Within r²SCAN on HSE06 geometries, a Ru_Zr center in monoclinic ZrO2 (charge +1, spin 3/2, about C1 symmetry, nucleus: Zr with 7 O at 2.05 to 2.33 Å, 3.37 Å from the atom with the most spin) (remark: hardly checked against measurements for such a metal; the isotropic part is numerically unsure by about 3 MHz; the isotropic part lacks core polarization; in a test radical the isotropic part was over 25% off the all-electron value) is found to have an isotropic ⁹¹Zr hyperfine coupling a of -4.37 MHz.